Computed values

Q: What does ωB97M-V/C-PCM//B3LYP-D4 give for the aqueous cleavage of the Si-O bond of Si(OSiH3)2(CH3)-OSiH3 (a cluster model of a low-k organosilicate) by HF with acetic acid (3 extra explicit H2O, [preassociated etchant] = 1 M, associative mechanism) (remark: this method missed its lab check; the change with temperature is unreliable)?
A: The log10 k (Eyring, per bond, k in s⁻¹, 80 °C, 1 M preassociated etchant) is -1.0.